Calculated properties

formula  space group  system  method  result
NbS₂  -  2D form  r²SCAN  mean distance to the nearest neighbour 2.478 Å; height between the outermost atoms 3.100 Å; lattice constant a 3.349 Å; mean distance from the S site to its 3 nearest neighbours 2.478 Å
Zr3Ta3Sn4  Amm2  on the lattice of Zr3Ta3Pb4  GGA-PBE  mean distance to the nearest neighbour 2.912 Å; mean distance from the Sn site to its first shell of neighbours 3.045 Å
Sn₃Ge₅Se₇Te  #6  +1.8% [100]/[010] shear strain  rev-vdW-DF2  mean distance to the nearest neighbour 2.648 Å; shortest distance from Se to its first shell of neighbours 2.555 Å; longest distance from Se to its first shell of neighbours 2.824 Å
LiCd  Fd-3m  on the lattice of LiAl  GGA-PBEsol  mean distance to the nearest neighbour 2.737 Å; mean distance from the Cd site to its 8 nearest neighbours 2.737 Å